Calculated properties

formula, symmetry, method, mean atomic volume [Å^3/atom]
HfTi₂VO₈, "Cmmm, #65", CHGNet 0.3.0 (machine-learned potential), 11